DFT results

Calculations on the (5 5 -1) surface plane of cubic ruthenium aluminide (Pm-3m) (miscut from (110), not reconstructed, energetically preferred edge in PBEsol at the middle of the chemical potential range, most undercoordinated atom aluminum with 7 neighbors, 0.5 Al atoms per period above the bulk-plus-terrace count) with LDA on rescaled PBEsol geometries (remark: not checked against measurements) yield a surface energy σ (chemical potentials midway between the pure elements' limits) of 2.6 J/m^2.
Calculations on the (210) cubic nickel monoaluminide surface (Pm-3m) (outer planes as cut: Al/Ni/Al/Ni at depths of 0.0/0.6/1.3/1.9 Å) with RPBE//rev-vdW-DF2 (remark: not checked against measurements) yield a surface energy σ (at mid-range chemical potentials) of 1.7 J/m^2.
Calculations on a free-standing Hf₀.₅Zr₀.₅O₂ slab (parent phase: monoclinic P21/c, orientation: (-111), cation layers: 5) (Hf and Zr on alternating planes, each surface covered with 4 H₂O per 44 Å² cell) with r2SCAN+rVV10 (remark: this method missed its lab check) yield a surface energy σ (mean of both faces, relative to the crystal and free H2O at 0 K) of -0.4 J/m^2 and an energy of adsorption on the initially bare film, per H₂O (negative when energetically favoured) of -1.253 eV.
With PBEsol on r2SCAN+rVV10 geometries, we obtain for a freestanding (110)-oriented film of rocksalt ZnO (Fm-3m, 12 cation layers thick) (bare surfaces) (remark: not checked against measurements) a surface energy σ (mean of both faces) of 1.6 J/m^2, an energy referenced to the bulk hexagonal wurtzite (P63mc) crystal of 441.0 meV per cation, an energy of the crystal that it was cut from relative to the bulk wurtzite (P63mc) phase of 226.5 meV per cation and a magnitude of the vacuum-level offset between the two faces of 0.00 eV.
With PBEsol on r2SCAN+rVV10 geometries, we obtain for free-standing TiO₂ in the rutile structure (P42/mnm, (101) slab, thickness = 6 cation layers) (2×1 supercell, 2 × (O adsorbed as peroxide) per 50 Å² cell on each surface) (remark: not checked against measurements) a surface energy σ (mean of both faces, relative to the crystal and free O2 at 0 K) of 1.2 J/m^2, a chemisorption energy per O from O₂ as a peroxo species on the bare film (negative when favoured) of 0.130 eV and a magnitude of the vacuum-level offset between the two faces of 0.00 eV.
With r2SCAN+rVV10, we obtain for a free-standing ZrO₂ slab (parent phase: monoclinic P21/c, orientation: (001), cation layers: 6) (each surface carrying 2 added HCl per 27 Å²) (remark: not checked against measurements) a surface energy σ (mean of both faces, relative to the crystal and free HCl at 0 K) of -0.2 J/m^2, an energy with respect to the bulk monoclinic (P21/c) phase and isolated HCl at 0 K of -43.2 meV per cation and an energy of adsorption on the initially bare film, per HCl (negative when energetically favoured) of -1.659 eV.
With one-shot HSE06 on r2SCAN+rVV10 orbitals and geometries, we obtain for the 6-cation-layer free-standing (10-10) slab of hexagonal wurtzite GaN (P63mc) (biaxial strain ε = -2%, bare surfaces) (remark: not checked against measurements) a surface energy σ (mean of both faces, relative to the equally strained crystal) of 1.9 J/m^2, an energy relative to the bulk wurtzite (P63mc) phase without strain of 340.7 meV per cation and an energy of the equally strained crystal that it was cut from relative to the bulk wurtzite (P63mc) phase without strain of 21.7 meV per cation.
With r2SCAN on r2SCAN+rVV10 geometries, we obtain for Pmn21-HfO₂ (polar orthorhombic) as a freestanding (110) slab 5 cation layers thick (planes indexed in a 3.4 × 5.1 × 3.8 Å lattice, strained by +3% along both in-plane axes, bare surfaces) (remark: not checked against measurements) a surface energy σ (mean of both faces, relative to the equally strained crystal) of 1.5 J/m^2, an energy relative to the unstrained bulk monoclinic (P21/c) phase of 648.4 meV per cation, a bulk energy difference ΔE (equally strained parent crystal minus unstrained monoclinic P21/c) of 182.1 meV per cation and a magnitude of the vacuum-level offset between the two faces of 0.01 eV.
With optB88-vdW//rev-vdW-DF2, we obtain for the (221) surface of CoSi2 (Fm-3m) (outer planes as cut: Si2/Co/Si2/Co at depths of 0.0/0.4/0.9/1.3 Å) (remark: not checked against measurements) a surface energy σ (at mid-range chemical potentials) of 1.8 J/m^2.
Calculations on the (310) monoclinic CuAl surface (C2/m) (outer planes as cut: Al/Cu/Cu/Al2 at depths of 0.0/0.2/0.5/0.9 Å, axes: 12.1 × 4.1 × 6.9 Å) with rev-vdW-DF2 (remark: not checked against measurements) yield a surface energy σ (at mid-range chemical potentials) of 1.6 J/m^2, a surface energy σ (Al-poor limit) of 1.6 J/m^2 and a surface energy σ (Al-rich limit) of 1.6 J/m^2.
With LDA on r2SCAN+rVV10 geometries, we obtain for a freestanding (11-20)-oriented α-Ga₂O₃ (corundum structure, R-3c) film 2 cation layers thick (bare slab, Miller indices for a 5.0 × 5.0 × 13.4 Å cell) (remark: not checked against measurements; it may have no barrier to the lower form; only metastable) a surface energy σ (mean of both faces) of 1.7 J/m^2, an energy relative to the bulk β (C2/m) phase of 1036.7 meV per cation and a magnitude of the vacuum-level offset between the two faces of 0.00 eV.
With optB88-vdW//rev-vdW-DF2, we obtain for the (111) orthorhombic scandium monosilicide surface (Cmcm) (outer planes as cut: Sc/Si/Si/Sc at depths of 0.0/0.1/1.9/2.0 Å, axes: 4.0 × 9.9 × 3.7 Å) (remark: not checked against measurements) a surface energy σ of 1.9 J/m^2.
Calculations on the (1 1 -1) surface plane of molybdenum disilicide (C11b structure, unreconstructed, vicinal to (110), lowest-energy edge termination in PBEsol at midway chemical potentials, whose least coordinated atom is Si with 5 neighbours, with 1 more Si atom per period than the crystal and its terraces would have) with RPBE on rescaled PBEsol geometries (remark: not checked against measurements) yield a surface energy σ (chemical potentials midway between the pure elements' limits) of 2.0 J/m^2.
Calculations on the (10-12) hexagonal vanadium disilicide surface (P6₂22) (outer planes as cut: Si2/Si/VSi/V at depths of 0.0/0.4/0.8/1.2 Å) with RPBE//rev-vdW-DF2 (remark: not checked against measurements) yield a surface energy σ (at mid-range chemical potentials) of 1.8 J/m^2.
With LDA on r2SCAN+rVV10 geometries, we obtain for an unsupported (100) thin film of fluorite-structured CeO₂ (Fm-3m) with 2 cation layers (bare surfaces) (remark: not checked against measurements; it may have no barrier to the lower form; only metastable) a surface energy σ (mean of both faces) of 1.9 J/m^2, an energy relative to the bulk cubic (fluorite, Fm-3m) phase of 1776.5 meV per cation and a magnitude of the vacuum-level offset between the two faces of 0.03 eV.
Calculations on the (111) orthorhombic titanium monosilicide surface (Pnma) (outer planes as cut: Ti/Si/Ti/Si at depths of 0.0/0.3/0.4/1.0 Å, axes: 6.5 × 3.6 × 5.0 Å) with r2SCAN+rVV10//rev-vdW-DF2 (remark: not checked against measurements) yield a surface energy σ of 2.6 J/m^2.